DFT results

C₂₀H₁₄N₄O₄ (space group #2) / r2SCAN+rVV10 / 11 component of the elastic stiffness tensor in Voigt notation 15.6 GPa / 12 component of the elastic stiffness tensor in Voigt notation 10.5 GPa / 13 component of the elastic stiffness tensor in Voigt notation 8.8 GPa / 22 component of the elastic stiffness tensor in Voigt notation 34.8 GPa / 23 component of the elastic stiffness tensor in Voigt notation 20.5 GPa / 33 component of the elastic stiffness tensor in Voigt notation 20.6 GPa
Y₄O₄Se₃ (space group #38) / r²SCAN / average Y Bader charge 2.16 e / average O Bader charge -1.44 e / average Se Bader charge -0.96 e
Hg2PCl (space group Pmma) / r2SCAN+rVV10 / average QTAIM atomic volume of Hg 26.4 Å³ / average QTAIM atomic volume of P 23.7 Å³ / average QTAIM atomic volume of Cl 29.9 Å³
Ca₃Ni₂Si₂ (space group #57) / r²SCAN / Drude plasma energy ħΩ_p 2.26 eV / square root of the mean-square Fermi velocity 3.24 ×10⁵ m/s / bulk resistivity × electron mean free path 33.6 ×10⁻¹⁶ Ω m² / smallest principal plasma frequency 0.95 eV / max. plasma freq. 3.28 eV / product of bulk resistivity and mean free path (ρ_0λ) along the optimal axis 17.9 ×10⁻¹⁶ Ω m²
BiIn₃S₆ (space group #11) / r2SCAN+rVV10 / density-of-states mass of conduction electrons 1.1 mₑ / effective density of states in the conduction band at 300 K 2.7e+19 cm⁻³ / splitting between the lowest and second-lowest conduction bands 0.00 eV / m_h* 2.1 mₑ / hole density-of-states effective mass 2.9 mₑ / N_v at 300 K 1.2e+20 cm⁻³
BaIrZn₃ (space group #221) / r²SCAN / DOS(E_F) 0.50 per eV per atom
BaRuZnGa₂ (space group #123) / r²SCAN / EFG V_zz (Ba) 0.99 ×10²¹ V/m² / quadrupole asymmetry parameter for barium 0.00 / size of the Ba NMR quadrupolar coupling C_Q 5.62 MHz / highest ν_NQR(Ba) 2.81 MHz / EFG V_zz (Ru) -1.37 ×10²¹ V/m² / quadrupole asymmetry parameter for ruthenium 0.00
IrBi₄ (space group #166) / r2SCAN+rVV10 / average QTAIM atomic volume of Ir 22.2 Å³ / average QTAIM atomic volume of Bi 34.0 Å³
C₁₁H₁₁NO₅ (space group #2) / r2SCAN+rVV10 shifted to the HSE06 gap / n_∞ 1.77 / electronic contribution to the dielectric constant 3.14 / RI at 589 nm 1.83 / optical birefringence (λ → ∞) 0.311 / birefringence (λ = 589 nm) 0.376 / Abbe value 17
LaNiRhGe₂ (space group #119) / r²SCAN / resistivity × MFP, worst axis 18.1 ×10⁻¹⁶ Ω m² / transport spin polarisation 21 %
Al6(BO3)5F3 (space group P63/m) / r²SCAN / EFG V_zz (Al) 0.73 ×10²¹ V/m² / quadrupole asymmetry parameter for aluminum 0.31 / size of the Al NMR quadrupolar coupling C_Q 2.61 MHz / highest ν_NQR(Al) 0.767 MHz / EFG V_zz (F) -6.33 ×10²¹ V/m² / quadrupole asymmetry parameter for fluorine 0.74
La₃Si (space group #63) / r²SCAN / La 5d partial density of states at the Fermi level per eV per La atom 0.64 / La 4f partial density of states at the Fermi level per eV per La atom 0.066 / Si 3p partial density of states at the Fermi level per eV per Si atom 0.16
Fe2As (space group P4/nmm) / r²SCAN / 450 nm reflectance 45 % / 550 nm reflectance 50 % / 633 nm reflectance 55 % / 650 nm reflectance 55 %
Ge₃AsTe₆ (space group #11) / r2SCAN+rVV10 / DOS at the Fermi level (SOC included) 0.30 per eV per atom
A15 Nb₃Ga / r²SCAN (remark: metallic, and in good metals electrons carry most of the heat) / bulk-to-shear modulus ratio 4.41 / longitudinal sound velocity 5.15 km s⁻¹ / v_t 2.15 km s⁻¹ / average sound velocity 2.43 km s⁻¹ / θ_D 281 K / minimum phonon thermal conductivity 0.79 W m-1 K-1; vs experiment: longitudinal speed of sound 5.87 km/s (300 K), Debye temperature 262 K (A15, from data above Tc)
NaPtIrO₄ (space group #74) / HSE / calculated lowest direct bandgap 1.94 eV / calculated band gap in the presence of spin-orbit coupling 1.78 eV / calculated direct gap E_g,dir with spin-orbit coupling included 1.78 eV